First-principles data

With r²SCAN, we obtain for the Al4 Cu3 Mn1(110) surface in P4/mmm (6.2 Å thick) a work function of 4.52 eV. With GGA-PBEsol, we obtain for the Co3 Fe5 Ni1 Pd1(110) surface in P4mm (3.8 Å thick) a work function of 4.81 eV. Calculations on the Bi1 Hf1 Zr1(100) surface in I4mm (11.2 Å thick) with GGA-PBEsol yield a work function of 3.72 eV. With HSE, we obtain for the (110) surface of Sc4RhPd3 in P4/mmm (9.1 Å film) a work function of 3.67 eV. Calculations on the (010) surface of BaSrGe2 in Pmc21 (12.5 Å film) with HSE yield a work function of 2.44 eV. With HSE06+D3(BJ), we obtain for a sheet of NiSeS in R-3m (2 layers) a work function of 5.00 eV. Calculations on the Ag5 Al2(110) surface in I4/mmm (6.5 Å thick) with r²SCAN yield a work function of 4.31 eV. With vdW-DF-C09, we obtain for a (001)-oriented slab of Ge1 Hf1 Nb2 (approximately 8 Å thick, indexed in the ordered unit cell, with Ta on the outermost Nb sites) a work function of 4.02 eV. Calculations on the Ca1 N1 Rh1(110) surface in P4/mmm (5.0 Å thick) with GGA-PBEsol yield a work function of 3.46 eV. With WC, we obtain for a (11$\bar{2}$0)-oriented slab of Al1 B2 (approximately 8 Å thick, with Cd on the outermost Al sites) a work function of 4.37 eV. Calculations on the (110) surface of TaRhAl2 in P4/mmm (12.4 Å film) with GGA-PBEsol yield a work function of 4.51 eV. Calculations on the Ge2 Pd3 Si1 Ti3(10$\bar{1}$0) surface in P$\bar{6}$2m (17.0 Å thick) with HSEsol yield a work function of 3.70 eV. With r²SCAN+rVV10, we obtain for the (110) surface of Mn2ZnGa in Fm-3m (6.2 Å film) a work function of 4.56 eV. Calculations on a (100)-oriented slab of Pd2 Si2 Y1 (~8 Å thick) with GGA-PBEsol yield a work function of 4.35 eV. Calculations on the (110) surface of MoNiP in Pnma (9.2 Å film) with r²SCAN yield a work function of 4.49 eV. Calculations on the (101) surface of TiTa4Mo5 in P4/mmm (9.4 Å film) with HSE yield a work function of 3.78 eV. With r²SCAN, we obtain for the (110) surface of Sr2MgZn in P4/mmm (13.7 Å film) a work function of 2.71 eV. Calculations on the Fe1 Si1(110) surface in Pm$\bar{3}$m (5.8 Å thick) with HSE yield a work function of 4.80 eV. With HSE, we obtain for the Ag1 Ca1 Cu1 Si2(100) surface in I$\bar{4}$m2 (8.2 Å thick) (remark: doubtful) a work function of 3.91 eV. With r²SCAN, we obtain for the (110) surface of Ti5Pt4Pd in P4/mmm (7.9 Å film) a work function of 4.07 eV. With WC, we obtain for a (100)-oriented slab of Al2 Au1 Ga1 La1 (thickness ≈ 9 Å, indexed as {100} in the underlying tetragonal cell, Sn substituted for the outermost Al) a work function of 3.92 eV. With HSE, we obtain for the (10-10) surface of IrPt2 in P-3m1 (16.7 Å film) a work function of 5.53 eV. With MS-PBEl, we obtain for the Ag1 Pd4 Sn1(100) surface in C2/m (16.8 Å thick) a work function of 4.29 eV. With r²SCAN, we obtain for the (010) surface of Co6Ga5Ge in Cmmm (6.0 Å film) (remark: doubtful) a work function of 4.76 eV. With HSE, we obtain for the Au1 Cu1 Ni2(100) surface in I$\bar{4}$m2 (3.7 Å thick) (remark: doubtful) a work function of 4.64 eV. With MGGAC, we obtain for the In1 Ni1 Y2(110) surface in P4/mmm (9.6 Å thick) a work function of 3.42 eV. With r²SCAN, we obtain for a (010)-oriented slab of Ga1 Ge3 Ti2 (approximately 11 Å thick, indexed in the ordered unit cell, with Hf on the outermost Ti sites) a work function of 4.57 eV. With GGA-PBEsol, we obtain for the (001) surface of Ti5Mo in P-1 (6.6 Å film) a work function of 4.37 eV. Calculations on the (100) surface of Sr2In3Bi2 in C2/m (16.8 Å film) with HSE yield a work function of 3.49 eV. With r²SCAN-L, we obtain for the Mg1 Rh1 Zn1(001) surface in I4/mmm (6.8 Å thick) a work function of 3.86 eV. Calculations on the Ni1 Ru4 Zr5(110) surface in P4/mmm (9.1 Å thick) with r²SCAN+rVV10 yield a work function of 4.27 eV. With GGA-PBEsol, we obtain for the Fe1 Sb1 Zr1(11$\bar{2}$0) surface in P6$_{3}$mc (4.3 Å thick) a work function of 4.24 eV.